{"formula": "monoclinic BiSbTe3", "sg": "#10", "case": "substitutional Sr impurity at the Sb site, ordered structure, atoms exchanged with the bulk elements", "xc": "rev-vdW-DF2 with HSE06 band edges", "remark": "an unsure finite-size correction; not checked against measurements", "formation energy with Fermi level in mid gap [eV]": -2.82, "most stable charge with Fermi level in mid gap [e]": -1}
{"formula": "tetragonal Al2SbAs", "sg": "#115", "case": "substitutional Ti impurity at the Al site, ordered structure, atoms exchanged with the bulk elements", "xc": "r2SCAN+rVV10 with HSE06 band edges", "remark": "not checked against measurements", "formation energy with Fermi level in mid gap [eV]": 0.75, "most stable charge with Fermi level in mid gap [e]": 0.00}
{"formula": "cubic Zn4SeS3", "sg": "#215", "case": "Si at an interstitial site, ordered structure, atoms exchanged with the bulk elements", "xc": "rev-vdW-DF2 with HSE06 band edges", "remark": "a lower state may be missing; not checked against measurements", "formation energy with Fermi level in mid gap [eV]": 3.96, "most stable charge with Fermi level in mid gap [e]": 2}
{"formula": "orthorhombic silicon carbodiimide nitride", "sg": "#41", "case": "substitutional Sn impurity at the Si site, chemical potentials referenced to the elemental phases", "xc": "hybrid DFT (HSE06)", "remark": "not checked against measurements", "formation energy with Fermi level in mid gap [eV]": 4.15, "most stable charge with Fermi level in mid gap [e]": 0.00, "formation energy with Fermi level at valence band top (charge 0) [eV]": 4.15, "formation energy with Fermi level at valence band top (charge -2) [eV]": 11.60}
{"formula": "ferroelectric LiNbO3", "sg": "R3c", "case": "Si on O's site, with the pure elements as reservoirs", "xc": "hybrid DFT (HSE06)", "remark": "an unsure finite-size correction; not checked against measurements", "formation energy with Fermi level in mid gap [eV]": -2.29}
{"formula": "triclinic Ge4SeS3", "sg": "#2", "case": "Cl at an interstitial site, ordered structure, atoms exchanged with the bulk elements", "xc": "rev-vdW-DF2 with HSE06 band edges", "remark": "a lower state may be missing; not converged with the cell's size; not checked against measurements", "formation energy with Fermi level in mid gap [eV]": 0.03, "most stable charge with Fermi level in mid gap [e]": -1}
{"formula": "galena (lead sulfide)", "sg": "#225", "case": "substitutional Sc impurity at the Pb site, chemical potentials referenced to the elemental phases", "xc": "hybrid DFT (HSE06)", "remark": "a hybrid suits this metal reservoir poorly; not checked against measurements", "formation energy with Fermi level in mid gap [eV]": -3.73, "most stable charge with Fermi level in mid gap [e]": 1, "formation energy with Fermi level at valence band top (charge +1) [eV]": -4.13}
{"formula": "paraguanajuatite (bismuth selenide)", "case": "substitutional Ge impurity at the Bi site, chemical potentials referenced to the elemental phases", "xc": "hybrid DFT (HSE06)", "remark": "not checked against measurements", "formation energy with Fermi level in mid gap [eV]": 0.80, "most stable charge with Fermi level in mid gap [e]": -1, "formation energy with Fermi level at valence band top (charge +1) [eV]": 0.48, "formation energy with Fermi level at valence band top (charge -1) [eV]": 1.22}
{"formula": "tetragonal lead titanate", "sg": "#99", "case": "substitutional Re impurity at the Ti site, chemical potentials referenced to the elemental phases", "xc": "r2SCAN with HSE06 band edges", "remark": "not checked against measurements", "formation energy with Fermi level in mid gap [eV]": 5.72, "most stable charge with Fermi level in mid gap [e]": 2}
{"formula": "zinc-blende aluminum antimonide", "case": "Pt at an interstitial site, chemical potentials referenced to the elemental phases", "xc": "rev-vdW-DF2 with HSE06 band edges", "remark": "a lower state may be missing; not checked against measurements", "formation energy with Fermi level in mid gap [eV]": 0.68, "most stable charge with Fermi level in mid gap [e]": 0.00}
{"formula": "inverse spinel zinc orthostannate", "sg": "#91", "case": "substitutional Na impurity at the Zn site, site 4a, first shell 6 × O at 2.12 Å on average, μ_i = μ_i(elemental)", "xc": "rev-vdW-DF2 with HSE06 band edges", "remark": "not checked against measurements", "formation energy with Fermi level in mid gap [eV]": 1.14, "most stable charge with Fermi level in mid gap [e]": -1}
{"formula": "cubic In4AsP3", "sg": "#215", "case": "Ar at an interstitial site, ordered structure, atoms exchanged with the bulk elements", "xc": "rev-vdW-DF2 with HSE06 band edges", "remark": "a lower state may be missing; not checked against measurements", "formation energy with Fermi level in mid gap [eV]": 3.42, "most stable charge with Fermi level in mid gap [e]": 0.00}
{"formula": "orthorhombic MgZnO2", "sg": "#26", "case": "substitutional Zr impurity at the Zn site, ordered structure, atoms exchanged with the bulk elements", "xc": "r2SCAN with HSE06 band edges", "remark": "an unsure finite-size correction; not checked against measurements", "formation energy with Fermi level in mid gap [eV]": -4.94, "most stable charge with Fermi level in mid gap [e]": 2}
{"formula": "orthorhombic antimony trisulfide", "case": "substitutional N impurity at the S site, Wyckoff 4c, CN = 3 (Sb), d_avg = 2.75 Å, μ_i = μ_i(elemental phase)", "xc": "r2SCAN+rVV10 with HSE06 band edges", "remark": "a lower state may be missing; not checked against measurements", "formation energy with Fermi level in mid gap [eV]": 1.96, "most stable charge with Fermi level in mid gap [e]": -1}
{"formula": "tetragonal InAlP2", "sg": "#115", "case": "substitutional Pt impurity at the Al site, chemical potentials referenced to the elemental phases", "xc": "rev-vdW-DF2 with HSE06 band edges", "remark": "not checked against measurements", "formation energy with Fermi level in mid gap [eV]": 1.92, "most stable charge with Fermi level in mid gap [e]": -1}
{"formula": "cubic Ga7AlAs8", "sg": "#216", "case": "substitutional Sn impurity at the Ga site, ordered compound, not a random alloy, Wyckoff site 4a, 4 × As at d_avg = 2.46 Å, Δμ_i = 0 for every element i (relative to the pure element)", "xc": "rev-vdW-DF2 with HSE06 band edges", "remark": "not checked against measurements", "formation energy with Fermi level in mid gap [eV]": 0.94, "most stable charge with Fermi level in mid gap [e]": 1}
{"formula": "cubic Al8SbAs7", "sg": "#216", "case": "Cr at an interstitial site, ordered structure, atoms exchanged with the bulk elements", "xc": "rev-vdW-DF2 with HSE06 band edges", "remark": "a lower state may be missing; not checked against measurements", "formation energy with Fermi level in mid gap [eV]": 1.99, "most stable charge with Fermi level in mid gap [e]": 1}
{"formula": "wurtzite ZnO", "sg": "P63mc", "case": "interstitial Pt, with the pure elements as reservoirs", "xc": "hybrid DFT (HSE06)", "remark": "a lower state may be missing; a hybrid suits this metal reservoir poorly; not checked against measurements", "formation energy with Fermi level in mid gap [eV]": 4.31, "most stable charge with Fermi level in mid gap [e]": 1, "formation energy with Fermi level at valence band top (charge +4) [eV]": 1.03, "formation energy with Fermi level at valence band top (charge +2) [eV]": 2.23, "formation energy with Fermi level at valence band top (charge +1) [eV]": 3.04, "formation energy with Fermi level at valence band top (charge 0) [eV]": 4.56}
{"formula": "3R-molybdenum disulfide", "sg": "#160", "case": "K at an interstitial site, chemical potentials referenced to the elemental phases", "xc": "hybrid DFT (HSE06)", "remark": "a lower state may be missing; not checked against measurements", "formation energy with Fermi level in mid gap [eV]": 1.32, "most stable charge with Fermi level in mid gap [e]": 1, "formation energy with Fermi level at valence band top (charge +1) [eV]": 0.67}
{"formula": "cubic Ga3AlP4", "sg": "#215", "case": "substitutional Ir impurity at the Ga site, ordered structure, atoms exchanged with the bulk elements", "xc": "hybrid DFT (HSE06)", "remark": "a lower state may be missing; a hybrid suits this metal reservoir poorly; not checked against measurements", "formation energy with Fermi level in mid gap [eV]": 1.94, "most stable charge with Fermi level in mid gap [e]": 0.00, "formation energy with Fermi level at valence band top (charge +1) [eV]": 1.26, "formation energy with Fermi level at valence band top (charge 0) [eV]": 1.94}
{"formula": "cubic GaAl3P4", "sg": "#215", "case": "substitutional C impurity at the Al site, ordered structure, atoms exchanged with the bulk elements", "xc": "hybrid DFT (HSE06)", "remark": "not checked against measurements", "formation energy with Fermi level in mid gap [eV]": 4.98, "most stable charge with Fermi level in mid gap [e]": 1, "formation energy with Fermi level at valence band top (charge +1) [eV]": 3.82, "formation energy with Fermi level at valence band top (charge 0) [eV]": 5.58, "formation energy with Fermi level at valence band top (charge -1) [eV]": 7.38}
{"formula": "rhombohedral barium titanate", "case": "substitutional In impurity at the Ti site, chemical potentials referenced to the elemental phases", "xc": "rev-vdW-DF2 with HSE06 band edges", "remark": "not checked against measurements", "formation energy with Fermi level in mid gap [eV]": 5.55, "most stable charge with Fermi level in mid gap [e]": -1}
{"formula": "rhombohedral PZT 50/50", "sg": "#160", "case": "substitutional Re impurity at the Zr site, chemical potentials referenced to the elemental phases", "xc": "hybrid DFT (HSE06)", "remark": "a hybrid suits this metal reservoir poorly; not checked against measurements", "formation energy with Fermi level in mid gap [eV]": 6.26, "most stable charge with Fermi level in mid gap [e]": 2, "formation energy with Fermi level at valence band top (charge +3) [eV]": 0.49, "formation energy with Fermi level at valence band top (charge +2) [eV]": 2.34, "formation energy with Fermi level at valence band top (charge +1) [eV]": 4.51, "formation energy with Fermi level at valence band top (charge 0) [eV]": 6.70}
{"formula": "HZO", "sg": "#2", "case": "substitutional Sr impurity at the Hf site, ordered structure, atoms exchanged with the bulk elements", "xc": "r2SCAN with HSE06 band edges", "remark": "not checked against measurements", "formation energy with Fermi level in mid gap [eV]": 4.87, "most stable charge with Fermi level in mid gap [e]": -2}
{"formula": "cubic MgZn7Se8", "sg": "#216", "case": "substitutional Br impurity at the Se site, ordered alloy, 16e Wyckoff site, Zn3Mg1 coordination, average bond length 2.47 Å, chemical potentials of the pure elements", "xc": "hybrid DFT (HSE06)", "remark": "not checked against measurements", "formation energy with Fermi level in mid gap [eV]": 0.14, "most stable charge with Fermi level in mid gap [e]": 1, "formation energy with Fermi level at valence band top (charge +1) [eV]": -1.11}
{"formula": "monoclinic arsenic triselenide", "sg": "#14", "case": "substitutional Sc impurity at the As site, 3-fold Se-coordinated 4e site, d_avg = 2.42 Å, each μ fixed at its elemental-phase value", "xc": "rev-vdW-DF2 with HSE06 band edges", "remark": "not checked against measurements", "formation energy with Fermi level in mid gap [eV]": -2.96, "most stable charge with Fermi level in mid gap [e]": 0.00}
{"formula": "cubic MgZn3Se4", "sg": "#215", "case": "substitutional In impurity at the Zn site, ordered structure, atoms exchanged with the bulk elements", "xc": "r2SCAN with HSE06 band edges", "remark": "not checked against measurements", "formation energy with Fermi level in mid gap [eV]": 0.29, "most stable charge with Fermi level in mid gap [e]": 1}
{"formula": "hafnon (hafnium silicate)", "case": "substitutional Ru impurity at the Si site, chemical potentials referenced to the elemental phases", "xc": "hybrid DFT (HSE06)", "remark": "a hybrid suits this metal reservoir poorly; not checked against measurements", "formation energy with Fermi level in mid gap [eV]": 8.61, "most stable charge with Fermi level in mid gap [e]": 0.00, "formation energy with Fermi level at valence band top (charge +2) [eV]": 4.84, "formation energy with Fermi level at valence band top (charge +1) [eV]": 6.16, "formation energy with Fermi level at valence band top (charge -1) [eV]": 12.41, "formation energy with Fermi level at valence band top (charge -2) [eV]": 17.80}
{"formula": "cubic InAl3P4", "sg": "#215", "case": "substitutional Ru impurity at the In site, ordered structure, atoms exchanged with the bulk elements", "xc": "rev-vdW-DF2 with HSE06 band edges", "remark": "not checked against measurements", "formation energy with Fermi level in mid gap [eV]": 1.88, "most stable charge with Fermi level in mid gap [e]": 1}
{"formula": "cubic Sc2O3", "sg": "Ia-3", "case": "vanadium (V, which isn't a vacancy) on Sc's site, on the 24d site with 6 O neighbours at a mean 2.12 Å, with the pure elements as reservoirs", "xc": "rev-vdW-DF2 with HSE06 band edges", "remark": "not checked against measurements", "formation energy with Fermi level in mid gap [eV]": 3.60, "most stable charge with Fermi level in mid gap [e]": 1}
{"formula": "magnesium aluminate spinel", "sg": "#227", "case": "W at an interstitial site, chemical potentials referenced to the elemental phases", "xc": "hybrid DFT (HSE06)", "remark": "a lower state may be missing; a hybrid suits this metal reservoir poorly; not checked against measurements", "formation energy with Fermi level in mid gap [eV]": 7.87, "most stable charge with Fermi level in mid gap [e]": 3, "formation energy with Fermi level at valence band top (charge +4) [eV]": -5.62, "formation energy with Fermi level at valence band top (charge +3) [eV]": -2.91, "formation energy with Fermi level at valence band top (charge +2) [eV]": 1.80, "formation energy with Fermi level at valence band top (charge +1) [eV]": 7.28}
{"formula": "cubic BAs", "sg": "F-43m", "case": "interstitial Ag, with the pure elements as reservoirs", "xc": "rev-vdW-DF2 with HSE06 band edges", "remark": "a lower state may be missing; not checked against measurements", "formation energy with Fermi level in mid gap [eV]": 6.36, "most stable charge with Fermi level in mid gap [e]": 1}